Computed values

Y<sub>3</sub>Ir<sub>2</sub>In<sub>4</sub> (P-6), neutral iridium-on-yttrium antisite defect (IrY), 27 atoms/cell
functional: vdW-DF-cx
density of states within about 0.4 eV of the Fermi level: 0.541 states/eV per atom

D022 VAl<sub>3</sub>
functional: PBEsol+DMFT
largest lasting moment of a d shell in the paramagnet: 0.153 μB
largest instantaneous moment of a d shell: 1.845 μB